DFT results

rev-vdW-DF2//r²SCAN+rVV10 predicts that the reaction O-[C4H12NSi]* + AlMe2(OiPr) → O-AlMe(OiPr)* + [C4H12NSi]Me (AlMe2(OiPr) = isopropoxodimethylaluminium) at a full inhibitor layer of bis(dimethylamino)dimethylsilane (bound by SiMe2(NMe2)2 + H* → SiC4H12N* + C2H7N; 1.8 per nm²), less one molecule per cell, on amorphous Al2O3 with 7.2×10¹⁴ OH/cm² (1.11 nm² surface unit cell) (remark: not checked against measurements; one patch of a glass that a learned potential made; other bonds change too; the slab has a lower form) has an energy of the adsorbed products relative to the separated reactants of -1.70 eV and a reaction energy from the separated reactants to the separated products of -0.75 eV.

rev-vdW-DF2 predicts that the reaction Co(tmeda)* → Co(CH3N(CH3)CH2CHN(CH3)CH3)* + H* on Co(0001) (tmeda: tetramethylethylenediamine) (remark: this method puts whole depositions too far uphill) has a ΔE_rxn (species adsorbed separately) of 0.38 eV.